compound  system  functional  remark  E(0/-2) − E<sub>V</sub>, with E<sub>V</sub> of amorphous Si<sub>3</sub>N<sub>4</sub> [eV]  E<sub>CBM</sub>(a-Si<sub>3</sub>N<sub>4</sub>) − ε(0/-2) [eV]  E(0/-2) − E<sub>V</sub>, with E<sub>V</sub> of amorphous SiO<sub>2</sub> [eV]  E<sub>CBM</sub>(a-SiO<sub>2</sub>) − ε(0/-2) [eV]
Ge on Si's site near the interface of SiO2 on Si3N4  0.9 Å into the amorphous SiO2 from interface 2, at a site bonded to 1 N + 3 O  HSE06 hybrid DFT  one site in one model; this method missed its lab check  3.21  1.23  5.55  1.93